Relaxed structures from a DFT study of the C11b MoSi2(110) / 7 atomic planes of N-terminated rock-salt TaN(111) / C11b MoSi2(110) junction

They can include metastable forms and reference structures, such as a clean host or a free molecule. Learned potentials proposed many of the starting structures, and made any amorphous part.

The stack (Mo30N28Si60Ta21), relaxed in r2SCAN under constraints:
139
Lattice="7.9539 0 0 -3.977 6.9025 0 0 0 43" pbc="T T F"
Si 0.97 1.974 6.5
Si 3.581 1.974 6.5
Mo 6.252 1.974 6.5
Si -0.396 4.275 6.5
Mo 2.275 4.275 6.5
Si 4.947 4.275 6.5
Mo -1.701 6.576 6.5
Si 0.97 6.576 6.5
Si 3.581 6.576 6.5
Si -0.396 1.974 8.752
Mo 2.275 1.974 8.752
Si 4.947 1.974 8.752
Mo -1.701 4.275 8.752
Si 0.97 4.275 8.752
Si 3.581 4.275 8.752
Si -3.006 6.576 8.752
Si -0.396 6.576 8.752
Mo 2.275 6.576 8.752
Si 0.969 1.972 11.034
Si 3.574 1.974 11.019
Mo 6.253 1.964 10.997
Si -0.386 4.269 10.988
Mo 2.272 4.278 10.996
Si 4.953 4.274 11.011
Mo -1.706 6.582 10.985
Si 0.97 6.58 11.004
Si 3.585 6.579 10.996
Mo -1.685 4.286 13.192
Si 3.548 4.256 13.219
Si -0.433 6.559 13.201
Si -0.396 2.007 13.303
Mo 2.267 1.971 13.276
Si 4.946 1.975 13.27
Si 0.959 4.258 13.289
Si -3.028 6.6 13.269
Mo 2.282 6.576 13.251
Si 4.921 4.263 15.25
Si 0.863 6.582 15.283
Mo 6.225 2.092 15.466
Mo 2.414 4.216 15.522
Mo -1.82 6.495 15.461
Si 3.505 6.614 15.607
Si 3.645 1.842 15.674
Si 0.867 1.991 15.677
Si -0.255 4.386 15.709
N 6.644 0.04 17.225
N 3.631 1.099 17.346
N 0.251 4.81 17.399
N -2.506 5.907 17.395
N 0.886 1.979 17.458
N 5.925 2.944 17.457
N 3.103 3.899 17.472
Ta 0.85 6.582 18.488
Ta 2.001 0.652 18.62
Ta -0.853 1.653 18.603
Ta 3.724 5.594 18.574
Ta 4.257 2.645 18.699
Ta 1.414 3.604 18.683
Ta -1.426 4.579 18.668
N 2.54 6.891 19.828
N -2.574 5.931 19.922
N 3.677 0.913 20.002
N 0.328 4.959 19.97
N 0.814 1.917 20.105
N 5.928 2.88 20.114
N 3.085 3.84 20.139
Ta 0.166 0.082 21.329
Ta 5.376 1.074 21.31
Ta -0.349 3.381 21.336
Ta 2.044 5.354 21.343
Ta -0.939 6.044 21.341
Ta 2.516 2.116 21.413
Ta 4.819 4.372 21.379
N -0.9 1.584 22.569
N 4.24 2.554 22.58
N 1.382 3.53 22.591
N 1.871 0.488 22.677
N 0.777 6.423 22.707
N -1.534 4.501 22.817
N 3.637 5.448 22.858
Ta 3.625 0.869 23.981
Ta 0.772 1.827 24.006
Ta 5.876 2.792 24.043
Ta 3.042 3.789 24.085
Ta 0.188 4.794 24.069
Ta 2.434 6.759 24.107
Ta -2.651 5.76 24.222
N 1.972 0.623 25.249
N 7.045 1.541 25.231
N 4.194 2.478 25.242
N 1.306 3.446 25.218
N 0.702 6.446 25.27
N -1.401 4.36 25.418
N 3.47 5.406 25.475
Si 2.358 1.004 26.971
Si 1.262 3.377 26.999
Si -1.521 3.532 27.061
Si 2.573 5.671 27.083
Mo -0.303 1.157 27.204
Mo 3.863 3.284 27.231
Mo -0.071 5.762 27.206
Si 5.136 1.072 27.423
Si -2.759 5.718 27.386
Si 1.141 1.119 29.4
Mo -0.166 3.404 29.417
Si 2.503 3.365 29.383
Si 5.112 3.394 29.424
Si 1.15 5.668 29.407
Mo 3.797 5.694 29.436
Mo 3.787 1.079 29.486
Si 6.502 1.112 29.472
Si -1.443 5.708 29.471
Mo -0.169 1.092 31.692
Si 2.489 1.098 31.694
Si 5.103 1.095 31.675
Si -1.471 3.396 31.666
Si 1.135 3.398 31.655
Mo 3.804 3.403 31.69
Si -2.843 5.693 31.68
Mo -0.168 5.692 31.699
Si 2.494 5.694 31.687
Si 1.132 1.095 33.933
Mo 3.804 1.095 33.933
Si 6.476 1.095 33.933
Mo -0.173 3.396 33.933
Si 2.499 3.396 33.933
Si 5.109 3.396 33.933
Si -1.478 5.697 33.933
Si 1.132 5.697 33.933
Mo 3.804 5.697 33.933
Mo -0.173 1.095 36.184
Si 2.499 1.095 36.184
Si 5.109 1.095 36.184
Si -1.478 3.396 36.184
Si 1.132 3.396 36.184
Mo 3.804 3.396 36.184
Si -2.845 5.697 36.184
Mo -0.173 5.697 36.184
Si 2.499 5.697 36.184

The stack (Mo30N28Si60Ta21), relaxed in r2SCAN under constraints:
139
Lattice="7.9539 0 0 -3.977 6.9025 0 0 0 43" pbc="T T F"
Si -0.418 1.15 5.343
Mo 2.254 1.15 5.343
Si 4.926 1.15 5.343
Mo -1.723 3.451 5.343
Si 0.949 3.451 5.343
Si 3.559 3.451 5.343
Si -3.028 5.752 5.343
Si -0.418 5.752 5.343
Mo 2.254 5.752 5.343
Si 0.949 1.15 7.594
Si 3.559 1.15 7.594
Mo 6.231 1.15 7.594
Si -0.418 3.451 7.594
Mo 2.254 3.451 7.594
Si 4.926 3.451 7.594
Mo -1.723 5.752 7.594
Si 0.949 5.752 7.594
Si 3.559 5.752 7.594
Mo 2.253 1.142 9.835
Mo -1.724 3.452 9.83
Si 0.942 3.454 9.845
Si 3.569 3.454 9.845
Mo 2.254 5.757 9.822
Si -0.413 1.146 9.855
Si 4.918 1.149 9.851
Si -3.033 5.749 9.855
Si -0.416 5.749 9.856
Mo 2.26 3.454 12.04
Mo 6.23 1.15 12.081
Si 0.965 1.155 12.108
Si 3.568 1.158 12.131
Si -0.391 3.444 12.106
Si 4.91 3.442 12.11
Mo -1.719 5.756 12.112
Si 0.921 5.756 12.086
Si 3.581 5.75 12.117
Mo 2.268 5.756 14.228
Si -0.389 1.148 14.275
Mo 2.254 1.175 14.258
Mo -1.716 3.405 14.256
Si 3.533 3.442 14.333
Si 1.001 3.48 14.319
Si 4.923 1.132 14.387
Si -0.409 5.733 14.405
Si -3.064 5.733 14.451
Ta 6.423 2.197 16.722
Ta -1.823 5.263 16.727
Ta 3.045 5.919 16.771
N -0.232 0.803 17.336
N 4.375 4.713 17.497
N -0.793 3.79 17.592
N 4.842 1.871 17.717
N -1.294 6.857 17.715
N 1.444 5.77 17.832
N 1.984 2.801 17.934
Ta 1.308 1.002 18.521
Ta 0.8 4.09 18.689
Ta 4.47 0.289 18.952
Ta 3.887 3.263 18.95
N 3.175 1.606 20.002
N 6.015 0.616 20.219
N 5.488 3.621 20.153
N 2.664 4.504 20.172
N -0.096 5.531 20.203
N -3.003 6.703 20.201
N 0.411 2.653 20.262
Ta -0.917 3.934 21.289
Ta 2.744 0.09 21.378
Ta -0.335 0.912 21.415
Ta 4.366 5.085 21.386
Ta 4.832 1.934 21.481
Ta 2.218 2.797 21.475
Ta 1.703 5.802 21.475
N 4.374 0.163 22.612
N 1.48 1.315 22.695
N -1.296 2.401 22.672
N 3.901 3.312 22.735
N 0.983 4.194 22.713
N -1.834 5.28 22.669
N 3.178 6.356 22.816
Ta 2.788 4.63 23.915
Ta -3.05 6.55 23.941
Ta 0.511 2.619 24.191
Ta 5.485 3.343 24.233
Ta -0.118 5.767 24.169
N -0.725 3.967 24.933
N 4.492 4.875 25.018
N -0.065 1.009 25.136
N 1.566 5.846 25.124
N -1.327 6.888 25.132
N 2.134 3.028 25.201
N 4.979 1.863 25.334
Ta 6.197 0.488 26.07
Ta 3.129 1.613 26.117
Si 2.3 0.42 28.285
Si -0.292 0.517 28.345
Mo 0.989 2.886 28.384
Si 3.663 2.917 28.375
Si 6.253 2.872 28.37
Si -0.329 5.121 28.378
Mo 4.94 5.119 28.446
Si 2.248 5.165 28.354
Mo 4.941 0.534 28.472
Si 3.619 0.539 30.599
Si 6.279 0.538 30.584
Mo 0.98 0.552 30.594
Si -0.327 2.846 30.559
Si 2.278 2.849 30.556
Mo 4.946 2.836 30.623
Si -1.698 5.132 30.583
Mo 0.975 5.141 30.641
Si 3.638 5.142 30.583
Si 2.285 0.541 32.846
Si 7.616 0.542 32.842
Si 3.636 2.838 32.843
Si 6.265 2.837 32.844
Si -0.34 5.144 32.848
Si 2.284 5.145 32.849
Mo 4.95 0.542 32.87
Mo 0.972 2.835 32.857
Mo 4.949 5.146 32.858
Mo 0.973 0.54 35.1
Si 3.645 0.54 35.1
Si 6.255 0.54 35.1
Si -0.332 2.841 35.1
Si 2.278 2.841 35.1
Mo 4.95 2.841 35.1
Si -1.699 5.142 35.1
Mo 0.973 5.142 35.1
Si 3.645 5.142 35.1
Si 2.278 0.54 37.352
Mo 4.95 0.54 37.352
Si 7.622 0.54 37.352
Mo 0.973 2.841 37.352
Si 3.645 2.841 37.352
Si 6.255 2.841 37.352
Si -0.332 5.142 37.352
Si 2.278 5.142 37.352
Mo 4.95 5.142 37.352

The stack (Mo30N28Si60Ta21), relaxed in r2SCAN under constraints:
139
Lattice="7.9539 0 0 -3.977 6.9025 0 0 0 43" pbc="T T F"
Si -0.418 1.15 5.343
Mo 2.254 1.15 5.343
Si 4.926 1.15 5.343
Mo -1.723 3.451 5.343
Si 0.949 3.451 5.343
Si 3.559 3.451 5.343
Si -3.028 5.752 5.343
Si -0.418 5.752 5.343
Mo 2.254 5.752 5.343
Si 0.949 1.15 7.594
Si 3.559 1.15 7.594
Mo 6.231 1.15 7.594
Si -0.418 3.451 7.594
Mo 2.254 3.451 7.594
Si 4.926 3.451 7.594
Mo -1.723 5.752 7.594
Si 0.949 5.752 7.594
Si 3.559 5.752 7.594
Mo 2.255 1.144 9.835
Mo -1.723 3.457 9.834
Si 0.942 3.451 9.845
Si 3.57 3.453 9.844
Si -3.036 5.753 9.847
Si -0.416 5.755 9.85
Mo 2.255 5.754 9.825
Si -0.407 1.149 9.854
Si 4.916 1.151 9.85
Mo 2.262 3.44 12.044
Mo 6.24 1.14 12.067
Si 0.955 1.15 12.146
Si 3.558 1.154 12.142
Si 4.918 3.444 12.114
Si -0.413 3.452 12.107
Mo -1.733 5.766 12.103
Si 0.941 5.757 12.072
Si 3.571 5.756 12.111
Mo -1.726 3.475 14.234
Mo 2.246 5.739 14.215
Mo 2.245 1.166 14.332
Si 4.961 1.16 14.342
Si -0.423 1.286 14.33
Si 3.533 3.439 14.335
Si 0.98 3.474 14.303
Si -0.372 5.742 14.298
Si -3.068 5.672 14.421
Ta 3.394 6.735 16.544
Ta -1.547 5.661 16.646
N 4.59 5.374 17.395
N 2.901 0.438 17.484
N -0.49 4.26 17.528
N 1.749 6.295 17.534
N 0.051 1.406 17.58
N 5.131 2.384 17.704
N 2.327 3.338 17.739
Ta 4.046 3.863 18.468
Ta 1.17 4.733 18.543
Ta 1.741 1.518 18.625
Ta -1.12 2.676 18.57
Ta 4.595 0.673 18.821
N 0.03 5.942 19.921
N 6.299 1.051 19.958
N 3.407 2.074 19.952
N 0.608 2.952 19.979
N -2.238 3.903 20.013
N 2.913 4.902 19.998
N 1.14 0.123 20.065
Ta -0.438 4.427 21.192
Ta 4.824 5.353 21.179
Ta 2.859 0.358 21.295
Ta -0.15 1.257 21.338
Ta 2.365 3.308 21.329
Ta 1.792 6.235 21.258
Ta 5.035 2.134 21.371
N 1.633 1.717 22.402
N 3.508 6.506 22.448
N -1.099 2.7 22.464
N 4.063 3.715 22.479
N 4.581 0.665 22.602
N 1.236 4.544 22.622
N -1.681 5.569 22.591
Ta 0.023 5.984 23.692
Ta 2.97 5.07 23.858
Ta 5.79 3.726 23.977
Ta 0.797 2.702 24.096
N -0.455 4.135 24.747
N 4.653 5.146 24.911
N 1.783 6.185 24.934
N 2.416 3.291 24.985
N 0.159 1.216 25.104
N 5.205 2.245 25.127
N 2.999 0.243 25.157
Ta 6.308 0.829 25.887
Ta 3.437 1.958 26.021
Ta -2.692 6.662 25.953
Si -0.05 0.628 28.223
Si 2.629 0.601 28.241
Mo 1.31 3.032 28.331
Si -1.383 3.051 28.32
Si 3.987 3.123 28.333
Si -0.012 5.282 28.32
Si 2.57 5.312 28.34
Mo 5.253 0.699 28.389
Mo -2.67 5.299 28.45
Mo 1.293 0.71 30.523
Si 6.583 0.692 30.529
Si -0.008 2.993 30.512
Si 2.593 2.999 30.508
Si 3.943 0.694 30.557
Mo 5.264 2.965 30.583
Si -1.359 5.28 30.558
Mo 1.293 5.295 30.605
Si 3.951 5.293 30.563
Si -0.021 0.693 32.792
Si 2.596 0.693 32.791
Mo 5.265 0.692 32.828
Si -1.373 2.987 32.796
Mo 1.287 2.986 32.813
Si 3.952 2.989 32.796
Mo -2.689 5.299 32.817
Si -0.022 5.297 32.808
Si 2.601 5.297 32.807
Mo 1.289 0.692 35.055
Si 3.961 0.692 35.055
Si 6.571 0.692 35.055
Si -0.016 2.993 35.055
Si 2.594 2.993 35.055
Mo 5.266 2.993 35.055
Si -1.383 5.294 35.055
Mo 1.289 5.294 35.055
Si 3.961 5.294 35.055
Si -0.016 0.692 37.307
Si 2.594 0.692 37.307
Mo 5.266 0.692 37.307
Si -1.383 2.993 37.307
Mo 1.289 2.993 37.307
Si 3.961 2.993 37.307
Mo -2.688 5.294 37.307
Si -0.016 5.294 37.307
Si 2.594 5.294 37.307

The stack (Mo30N28Si60Ta21), relaxed in r2SCAN under constraints:
139
Lattice="7.9539 0 0 -3.977 6.9025 0 0 0 43" pbc="T T F"
Si -0.418 1.15 5.343
Mo 2.254 1.15 5.343
Si 4.926 1.15 5.343
Mo -1.723 3.451 5.343
Si 0.949 3.451 5.343
Si 3.559 3.451 5.343
Si -3.028 5.752 5.343
Si -0.418 5.752 5.343
Mo 2.254 5.752 5.343
Si 0.949 1.15 7.594
Si 3.559 1.15 7.594
Mo 6.231 1.15 7.594
Si -0.418 3.451 7.594
Mo 2.254 3.451 7.594
Si 4.926 3.451 7.594
Mo -1.723 5.752 7.594
Si 0.949 5.752 7.594
Si 3.559 5.752 7.594
Mo 2.253 1.146 9.824
Mo -1.724 3.455 9.826
Mo 2.255 5.751 9.819
Si -0.412 1.148 9.852
Si 4.922 1.15 9.853
Si 0.944 3.451 9.856
Si 3.566 3.453 9.852
Si -3.033 5.751 9.859
Si -0.417 5.751 9.859
Si 0.943 1.154 12.111
Si 3.58 1.157 12.106
Mo 6.227 1.152 12.058
Si -0.4 3.442 12.119
Mo 2.253 3.448 12.059
Si 4.907 3.444 12.12
Si 3.583 5.75 12.118
Mo -1.722 5.75 12.1
Si 0.926 5.753 12.087
Mo 2.277 5.757 14.222
Si -0.4 1.148 14.348
Mo 2.253 1.172 14.268
Mo -1.727 3.421 14.278
Si 0.984 3.503 14.349
Si 4.938 1.133 14.367
Si 3.533 3.438 14.392
Si -3.062 5.727 14.448
Si -0.397 5.757 14.379
Ta -1.794 5.51 16.745
Ta 1.658 1.664 16.823
Ta 6.358 2.452 16.773
Ta 2.964 6.075 16.773
N -0.242 1.026 16.946
N 4.407 5.016 17.527
N -0.766 4.015 17.606
N 2.585 0.264 17.709
N 4.76 2.156 17.765
N 2.07 3.336 17.751
N 1.352 6.118 17.87
Ta 0.791 4.375 18.725
Ta 4.342 0.605 18.953
Ta 3.852 3.604 19.007
N 3.129 1.951 20.066
N 5.934 0.943 20.248
N 5.466 3.913 20.189
N 2.602 4.851 20.156
N -0.18 5.882 20.234
N 0.857 0.087 20.4
N 0.346 3.047 20.357
Ta -0.377 1.369 21.321
Ta 4.363 5.373 21.304
Ta 2.647 0.457 21.417
Ta -0.976 4.346 21.359
Ta 4.791 2.246 21.549
Ta 2.168 3.165 21.511
Ta 1.648 6.107 21.501
N 4.331 0.5 22.632
N 1.418 1.649 22.723
N -1.325 2.717 22.696
N -1.91 5.639 22.741
N 3.235 6.619 22.729
N 3.846 3.676 22.78
N 0.896 4.557 22.752
Ta 0.826 0.008 24.05
Ta 2.679 4.925 24.009
Ta 0.453 2.998 24.157
Ta 5.431 3.721 24.248
Ta -0.183 6.129 24.198
N -0.775 4.33 24.966
N -0.149 1.361 25.131
N 4.429 5.231 25.082
N 1.545 6.23 25.11
N 2.587 0.341 25.166
N 2.059 3.373 25.259
N 4.922 2.242 25.363
Ta 6.133 0.871 26.118
Ta 3.084 1.962 26.16
Si 2.216 0.736 28.303
Si -0.37 0.834 28.359
Si -1.79 3.188 28.386
Mo 0.904 3.21 28.403
Si 3.571 3.25 28.413
Si -0.419 5.436 28.402
Si 2.159 5.49 28.378
Mo 4.845 0.852 28.494
Mo -3.099 5.436 28.47
Mo 0.893 0.873 30.614
Si 3.531 0.859 30.623
Si 6.193 0.859 30.604
Si -0.415 3.167 30.579
Si 2.188 3.169 30.58
Mo 4.86 3.155 30.645
Si -1.784 5.452 30.606
Si 3.552 5.463 30.606
Mo 0.889 5.461 30.663
Si -0.424 0.862 32.862
Si 2.198 0.862 32.868
Mo 4.863 0.862 32.892
Si -1.775 3.157 32.867
Mo 0.885 3.156 32.879
Si 3.55 3.159 32.865
Mo -3.091 5.466 32.88
Si -0.426 5.465 32.87
Si 2.197 5.466 32.871
Mo 0.886 0.86 35.121
Si 3.558 0.86 35.121
Si 6.168 0.86 35.121
Si -0.419 3.161 35.121
Si 2.191 3.161 35.121
Mo 4.863 3.161 35.121
Si -1.786 5.462 35.121
Mo 0.886 5.462 35.121
Si 3.558 5.462 35.121
Si -0.419 0.86 37.373
Si 2.191 0.86 37.373
Mo 4.863 0.86 37.373
Si -1.786 3.161 37.373
Mo 0.886 3.161 37.373
Si 3.558 3.161 37.373
Mo -3.091 5.462 37.373
Si -0.419 5.462 37.373
Si 2.191 5.462 37.373

The stack (Mo30N28Si60Ta21), relaxed in r2SCAN under constraints:
139
Lattice="7.9539 0 0 -3.977 6.9025 0 0 0 43" pbc="T T F"
Si -0.418 1.15 5.343
Mo 2.254 1.15 5.343
Si 4.926 1.15 5.343
Mo -1.723 3.451 5.343
Si 0.949 3.451 5.343
Si 3.559 3.451 5.343
Si -3.028 5.752 5.343
Si -0.418 5.752 5.343
Mo 2.254 5.752 5.343
Si 0.949 1.15 7.594
Si 3.559 1.15 7.594
Mo 6.231 1.15 7.594
Si -0.418 3.451 7.594
Mo 2.254 3.451 7.594
Si 4.926 3.451 7.594
Mo -1.723 5.752 7.594
Si 0.949 5.752 7.594
Si 3.559 5.752 7.594
Mo 2.253 1.142 9.834
Mo -1.724 3.453 9.828
Si 0.942 3.454 9.845
Si 3.569 3.455 9.846
Mo 2.254 5.757 9.822
Si -0.413 1.146 9.856
Si 4.918 1.149 9.852
Si -3.033 5.749 9.856
Si -0.417 5.749 9.857
Mo 2.26 3.453 12.039
Mo 6.229 1.149 12.079
Si 0.964 1.155 12.111
Si 3.567 1.158 12.134
Si -0.393 3.444 12.105
Si 4.911 3.443 12.111
Mo -1.719 5.759 12.111
Si 0.921 5.757 12.086
Si 3.582 5.75 12.118
Mo -1.72 3.404 14.25
Mo 2.269 5.755 14.225
Si -0.394 1.149 14.277
Mo 2.253 1.176 14.264
Si 3.534 3.443 14.331
Si 0.999 3.482 14.315
Si 4.925 1.133 14.388
Si -0.413 5.729 14.408
Si -3.065 5.731 14.456
Ta 6.402 2.188 16.735
Ta -1.826 5.268 16.739
Ta 3.042 5.913 16.771
N -0.249 0.795 17.342
N 4.375 4.707 17.497
N -0.794 3.786 17.578
N 4.824 1.846 17.704
N -1.322 6.853 17.737
N 1.421 5.769 17.803
N 1.993 2.771 17.903
Ta 1.288 1.021 18.529
Ta 0.814 4.069 18.67
Ta 4.477 0.266 18.942
Ta 3.877 3.284 18.969
N 3.184 1.57 20.052
N 5.524 3.526 20.148
N 2.662 4.553 20.078
N -0.15 5.524 20.15
N 6 0.638 20.203
N 0.449 2.62 20.218
N -3.037 6.691 20.215
Ta -0.857 3.96 21.248
Ta 4.449 5.031 21.243
Ta -0.384 0.94 21.449
Ta 1.674 5.762 21.381
Ta 2.631 0.116 21.499
Ta 4.821 1.886 21.526
Ta 2.239 2.878 21.458
N 4.377 0.165 22.607
N 1.455 1.346 22.627
N -1.798 5.238 22.644
N 3.328 6.252 22.649
N -1.282 2.348 22.667
N 3.881 3.383 22.719
N 1 4.209 22.704
Ta 2.768 4.76 23.914
Ta 0.583 2.506 24.149
Ta 5.549 3.499 24.069
Ta -0.266 5.794 24.105
N -0.663 3.966 24.866
N 1.544 5.929 25.008
N 4.46 4.917 25.076
N -0.102 1.023 25.233
N 2.147 3.068 25.178
N 2.74 0.06 25.305
N 4.958 2.039 25.278
Ta 6.058 0.598 25.971
Ta -2.982 6.464 26.093
Ta 3.2 1.805 26.202
Si 7.673 0.41 28.344
Si 2.41 0.367 28.371
Mo 5.044 0.463 28.522
Si -1.592 2.811 28.461
Mo 1.093 2.803 28.471
Si 3.767 2.893 28.492
Si -0.228 5.051 28.457
Si 2.349 5.085 28.473
Mo -2.892 5.068 28.574
Si 2.375 2.767 30.65
Mo 1.08 0.476 30.659
Si 3.727 0.462 30.688
Si 6.367 0.459 30.663
Mo 5.05 2.735 30.719
Si -0.224 2.762 30.651
Si -1.577 5.049 30.691
Mo 1.076 5.064 30.74
Si 3.738 5.067 30.694
Si -0.237 0.462 32.928
Si 2.38 0.462 32.925
Si -1.589 2.756 32.933
Mo 1.07 2.755 32.949
Si 3.736 2.758 32.933
Si -0.239 5.066 32.942
Si 2.385 5.066 32.941
Mo 5.048 0.462 32.962
Mo -2.905 5.068 32.951
Mo 1.073 0.46 35.19
Si 3.744 0.46 35.19
Si 6.354 0.46 35.19
Si -0.232 2.761 35.19
Si 2.377 2.761 35.19
Mo 5.05 2.761 35.19
Si -1.6 5.062 35.19
Mo 1.072 5.062 35.19
Si 3.744 5.062 35.19
Si -0.232 0.46 37.442
Si 2.377 0.46 37.442
Mo 5.05 0.46 37.442
Mo 1.073 2.761 37.442
Si 3.745 2.761 37.442
Si 6.354 2.761 37.442
Mo -2.904 5.062 37.442
Si -0.233 5.062 37.442
Si 2.377 5.062 37.442

The stack (Mo30N28Si60Ta21), relaxed in r2SCAN under constraints:
139
Lattice="7.9539 0 0 -3.977 6.9025 0 0 0 43" pbc="T T F"
Si -0.418 1.15 5.343
Mo 2.254 1.15 5.343
Si 4.926 1.15 5.343
Mo -1.723 3.451 5.343
Si 0.949 3.451 5.343
Si 3.559 3.451 5.343
Si -3.028 5.752 5.343
Si -0.418 5.752 5.343
Mo 2.254 5.752 5.343
Si 0.949 1.15 7.594
Si 3.559 1.15 7.594
Mo 6.231 1.15 7.594
Si -0.418 3.451 7.594
Mo 2.254 3.451 7.594
Si 4.926 3.451 7.594
Mo -1.723 5.752 7.594
Si 0.949 5.752 7.594
Si 3.559 5.752 7.594
Mo 2.253 1.146 9.824
Mo -1.724 3.455 9.825
Mo 2.256 5.751 9.817
Si -0.411 1.147 9.851
Si 4.922 1.15 9.854
Si 0.943 3.451 9.855
Si 3.566 3.454 9.852
Si -3.033 5.751 9.86
Si -0.418 5.75 9.86
Mo 6.226 1.148 12.054
Si 0.939 1.154 12.113
Si 3.577 1.159 12.105
Si -0.403 3.44 12.119
Si 4.907 3.442 12.12
Mo 2.253 3.452 12.058
Mo -1.721 5.749 12.103
Si 0.928 5.753 12.083
Si 3.587 5.751 12.121
Mo 2.28 5.761 14.226
Mo 2.245 1.184 14.262
Mo -1.736 3.414 14.276
Si 0.979 3.513 14.339
Si 4.934 1.134 14.353
Si -0.404 1.153 14.359
Si 3.536 3.436 14.385
Si -0.391 5.761 14.377
Si -3.046 5.718 14.465
Ta -1.677 5.545 16.73
Ta 1.589 1.736 16.798
Ta 6.325 2.486 16.797
Ta 2.917 6.12 16.764
N -0.3 1.053 16.942
N 4.444 5.079 17.526
N -0.745 3.996 17.57
N 2.53 0.341 17.656
N 2.079 3.331 17.805
N 1.308 6.135 17.823
N 4.726 2.151 17.85
Ta 3.846 3.647 18.67
Ta 4.196 0.487 19.023
Ta 0.77 4.478 18.958
N -0.595 5.736 19.975
N 2.491 4.708 20.201
N 5.773 0.893 20.295
N 3.064 1.856 20.273
N 0.236 2.835 20.311
N 5.165 3.742 20.416
N -3.322 6.815 20.427
Ta -0.945 4.235 21.334
Ta 4.082 5.246 21.339
Ta 2.466 0.109 21.35
Ta -0.547 1.232 21.418
Ta 1.217 6.04 21.35
Ta 1.944 2.993 21.546
Ta 4.698 2.164 21.708
N 4.06 0.449 22.648
N 1.221 1.58 22.644
N 2.963 6.398 22.625
N 0.735 4.453 22.7
N -2.084 5.425 22.697
N 6.485 2.529 22.783
N 3.554 3.604 22.796
Ta 5.285 3.755 24.062
Ta 2.522 5.009 24.067
Ta 0.216 2.723 24.211
Ta -0.559 6.076 24.224
N -0.906 4.26 24.93
N 4.16 5.204 25.125
N 1.246 6.199 25.066
N 1.827 3.337 25.195
N -0.412 1.272 25.302
N 4.658 2.313 25.312
N 2.433 0.33 25.395
Ta 5.742 0.881 26.056
Ta -3.287 6.735 26.211
Ta 2.902 2.106 26.256
Si 7.367 0.771 28.422
Si 2.098 0.724 28.451
Mo 0.777 3.153 28.543
Si 6.048 3.162 28.522
Si 3.46 3.251 28.526
Si -0.541 5.396 28.532
Si 2.038 5.427 28.539
Mo 4.733 0.806 28.587
Mo 4.756 5.42 28.655
Mo 0.771 0.825 30.733
Si 6.058 0.809 30.733
Si -0.534 3.11 30.72
Si 2.068 3.116 30.711
Si 3.417 0.813 30.758
Mo 4.738 3.083 30.782
Si -1.882 5.398 30.769
Mo 0.768 5.415 30.809
Si 3.424 5.416 30.767
Si 2.071 0.812 32.995
Mo 4.738 0.812 33.032
Si 7.407 0.812 32.998
Mo 0.761 3.106 33.018
Si 3.427 3.107 33
Si 6.055 3.106 33
Si -0.548 5.416 33.014
Si 2.075 5.416 33.011
Mo 4.739 5.417 33.021
Mo 0.763 0.81 35.259
Si 3.435 0.81 35.259
Si 6.045 0.81 35.259
Si -0.542 3.111 35.259
Si 2.068 3.111 35.259
Mo 4.74 3.111 35.259
Si -1.909 5.412 35.259
Mo 0.763 5.412 35.259
Si 3.435 5.412 35.259
Si 2.068 0.81 37.511
Mo 4.74 0.81 37.511
Si 7.412 0.81 37.511
Mo 0.763 3.111 37.511
Si 3.435 3.111 37.511
Si 6.045 3.111 37.511
Si -0.542 5.412 37.511
Si 2.068 5.412 37.511
Mo 4.74 5.412 37.511
